With HSE06, we obtain for Pb substituting for Nb in Nb3Te4 (space group P63/m) (1 in 12) a substitution energy of 2.59 eV.
With r²SCAN, we obtain for MgCdZn<sub>2</sub>Se<sub>4</sub> (space group Cm) a mean electron mass of 0.14 electron masses.
Calculations on a neutral vacancy on the Fe sublattice in Fe<sub>2</sub>Ni<sub>7</sub> (space group P-31m) (27-atom cell) with HSE06 (remark: doubtful) yield a net spin moment of the cell of 34.35 μB.
Calculations on palladium(II) oxychloride (space group I4<sub>1</sub>/amd) with r²SCAN yield a theoretical band gap of 1.02 eV.
With optB88-vdW, we obtain for In2Ga4TeS3Se2 (space group Cm) a hole mass (harmonic mean over directions) of 0.844 m_e.
Calculations on a (0 1 0)-oriented surface of Cu<sub>2</sub>HgGeSTe<sub>3</sub> (space group Cm) (8.5 Å film) with SCAN+rVV10 yield a theoretical band gap of 0.98 eV.
With r²SCAN, we obtain for InAl3P4 (space group Cm) a volume of 21.7 Å³ per atom.
Calculations on a (1 0 0)-oriented surface of Sr<sub>2</sub>Ag<sub>2</sub>NiO<sub>2</sub>Se<sub>2</sub> (space group I4/mmm) (4.0 Å film) with PBEsol yield a surface energy of 0.80 J/m².
With PBEsol, we obtain for H substituting for F (site 2 of 3) in SbAuF<sub>6</sub> (space group P-1) (1 in 24) a substitution energy of 1.93 eV.
With HSE06, we obtain for neutral antisite Al on the Ga sublattice in Pd<sub>4</sub>GaAl<sub>3</sub> (space group R3) (32-atom cell, from the pure elements) (remark: doubtful: it includes the strain energy of another functional's geometry) a defect formation energy of -0.51 eV.
Calculations on TiSn2S2TeSe3 (space group Cm) with r2SCAN+D3(BJ) yield a density of 5.208 g/cm³, a mean distance to the nearest neighbour of 2.589 Å, a lattice constant a of 14.09 Å, a lattice constant b of 3.672 Å, a lattice constant c of 9.131 Å and a β of the conventional cell of 105.5 °.
With WC, we obtain for a (1 1 0)-oriented surface of Ba<sub>3</sub>ZnN<sub>2</sub>O (space group P4/mmm) (14.4 Å film) an ionization potential of 2.44 eV.